DFT results

Task: estimate the DFT-PBEsol result for NbTi3CN3 [P3m1] (remark: doubtful: two programs disagree under PBEsol).
Answer: total magnetic moment per atom 0.10 μB/atom

Q: What does DFT-r2SCAN give for Ni2Pt2Mn [C2/m] (remark: not the ground state)?
A: The total magnetic moment per atom is 1.24 μB/atom.

Task: estimate the DFT-PBEsol result for Ti3Cu2Zn [P4/mmm].
Answer: total magnetic moment per atom 0.23 μB/atom

Q: What does DFT (LDA) give for Ni2Co2RhNb [Imm2]?
A: The total magnetic moment per atom is 0.28 μB/atom.

Q: What does OFR2 give for Pt3Mn2 [I4/mmm] (remark: not the ground state)?
A: The total magnetic moment per atom is 1.75 μB/atom.

Q: What does DFT (LDA) give for Ta2NbCo6Ga3 [Immm]?
A: The total magnetic moment per atom is 0.42 μB/atom.

Q: What does SCAN+rVV10 give for Heusler MnCo2Sb [Fm-3m]?
A: The total magnetic moment per atom is 1.50 μB/atom.

Q: What does PBEsol+SOC give for Ti4S3O3 [C2]?
A: The total magnetic moment per atom is 0.06 μB/atom.

Q: What does DFT (LDA) give for AuNi2Pt3 [P4/mmm]?
A: The total magnetic moment per atom is 0.26 μB/atom.

Task: estimate the optB88-vdW+U result for VInO2 [R-3m].
Answer: total magnetic moment per atom 0.50 μB/atom

Q: What does DFT-PBEsol give for Mn4SSe3 [Cm] (at the lattice parameters of Zn4SSe3)?
A: The total magnetic moment per atom is 2.24 μB/atom.

Task: estimate the DFT-PBEsol result for Au5Co [Cmmm] (remark: not the ground state).
Answer: total magnetic moment per atom 0.28 μB/atom